Simulation summary

When a 2D slab of Sb4Se3Te3 (-1.5% biaxial strain in its plane) is calculated with PBE, the ionization energy is 4.95 eV.
We ran HSE06@PBE on a 2D slab of tungsten disulfide (WS2) (+3.2% uniaxial strain in its plane, at right angles to a shortest lattice vector) and found that its ionization energy is 5.88 eV.